Computed values

At the r²SCAN+U level, Fe2WO6 [Pbcn] (at 300 K) shows a lattice thermal conductivity of 4.9 W/(m K), an isotopically pure lattice thermal conductivity of 4.9 W/(m K), a lattice thermal conductivity in 100 nm grains of 3.4 W/(m K), a lattice thermal diffusivity of 1.7 mm²/s, an isochoric heat capacity of 2.94 MJ/(m³ K) and a heat capacity weighted anharmonic linewidth percent of frequency of 2.6.
At the DFT-r2SCAN level, Ga₂TaSbO₈ [Cmmm, #65] (at a temperature of 600 K) shows a lattice thermal conductivity of 6.6 W/(m K), an isotopically pure lattice thermal conductivity of 6.6 W/(m K), a lattice thermal conductivity in 100 nm grains of 5.2 W/(m K), a lattice thermal diffusivity of 1.9 mm²/s, an isochoric heat capacity of 3.51 MJ/(m³ K) and a heat capacity weighted anharmonic linewidth percent of frequency of 4.2.
According to DFT-r2SCAN, perovskite KCuF₃ [I4/mcm, #140] (at a temperature of 300 K) has a lattice thermal conductivity (a) of 1.7 W/(m K), a lattice thermal conductivity (b) of 1.7 W/(m K) and a lattice thermal conductivity (c) of 2.6 W/(m K).
At the DFT-r2SCAN level, the copper cobalt tin sulfide CuCoSnS₄ [Imma, #74] (at a temperature of 300 K) shows a lattice thermal conductivity (a) of 7.8 W/(m K), a lattice thermal conductivity (b) of 7.4 W/(m K) and a lattice thermal conductivity (c) of 7.2 W/(m K).